Cu2PdMgH4 (I-42m) by HSE06 → formation energy -0.1 eV/atom
Cu2ZnO4 (I41/a) by r²SCAN+U → net magnetic moment 0.0 μB/atom
GaSbO4 (P-421m) by r²SCAN → density 6.57 g/cm³, energy above competing phases -102 meV/atom, cohesive energy 4.59 eV/atom; vs experimental value: GaSbO4 (tetragonal, P42/mnm): density = 6.57 g/cm³
BiAsO3 (P21/m) by r²SCAN+D4 → net magnetic moment 0.0 μB/atom
Sr3BaCs4Sb3AsO12 (P3) by G0W0 with spin-orbit coupling → theoretical band gap 4.9 eV
L10 PtCo (P4/mmm), (101) surface by r²SCAN → surface energy 1.8 J/m2
SiS2F12 (R-3) by HSE06 → theoretical least direct gap 7.44 eV
CdMgS2 (R3m), (10-14) surface by r²SCAN+rVV10 → surface energy 0.8 J/m2